DFT results

| compound | space group | functional | volume per atom [A^3/atom] |
|---|---|---|---|
| Ni15Zn4Ge | P4/mmm | r2SCAN | 11.0 |
| Li4Sc2O5 | R3m | r2SCAN | 10.0 |
| Ho3Cu7Si4 | C2/m, monoclinic | r2SCAN | 15.3 |
| MgTa2Ru3 | P-3m1, trigonal | r2SCAN | 15.3 |